First-principles data

the Σ3 (110)/(114)[1-10] asymmetric tilt grain boundary in rock-salt HfN was studied in r²SCAN (remark: a lower structure may exist), where its shortest Hf-Hf distance equals 3.03 Å, its minimum interatomic distance between Hf and N equals 2.11 Å and its shortest N-N distance equals 2.74 Å.
Within ωB97M-V/SMD//B3LYP-D4 with no outer waters, [AlF4(H2O)2]- (solvent: water) (octahedral structure, 2S + 1 = 1) is found to have a q_IAO(Al) of 1.53 e, an IAO charge per coordinated F (avg.) of -0.71 e, an average intrinsic atomic orbital (IAO) charge per coordinated water molecule of 0.16 e and a most positive IAO partial charge among the hydrogen atoms of 0.431 e.
Within r²SCAN, O at the Σ7 (21-30)[0001] STGB of Ru (hcp) (interstitial segregant, 1.64 atoms/nm² of boundary) is found to have a min. O-Ru interatomic distance, d_min of 1.98 Å, a Bader charge of the O solute of -1.00 e and an expansion normal to the boundary relative to the clean boundary of 0.07 Å.
An O atom (neighbours Ga at 1.82 Å (which has 4 O), Ga at 1.89 Å (3 O), Zn at 1.99 Å (4 O); 2.87 Å from the defect) at an O vacancy holding one H (charge 0; as H on metal; the missing O was bonded to 2 Ga and 1 Zn; nearest metals Ga at 1.8 Å, Ga at 2.1 Å, Zn at 2.4 Å, Ga at 3.6 Å and Ga at 3.6 Å) in a-Ga-Zn-O (cation ratio Ga:Zn = 2:1) was studied in r²SCAN (remark: a learned potential made the glass; it may ionize in a larger cell; this form is never the stable one in HSE06), where its integrated s spin density within the atom's PAW sphere equals 0.013 electrons and its p-projected spin density integrated over the atomic PAW sphere equals 0.035 electrons.